DFT results

r2SCAN+rVV10 gives the reaction MoOF3* + H2 → MoHOF2* + HF on O-MoOF$_{3}$* product of O-H* + MoOF$_{4}$ → O-MoOF$_{3}$* + HF on hydroxylated monoclinic ZrO$_{2}$($\bar{1}$11) with 4.5 bridging OH/nm² (simulation cell cross-section 1.33 nm²) (remark: the saddle may be that of another motion) a Bader charge of the reacting Zr atom at the transition state of 2.65 e, a Bader charge of the reacting Mo atom at the transition state of 2.71 e and a Bader charge of the reacting F atom at the transition state of -0.75 e.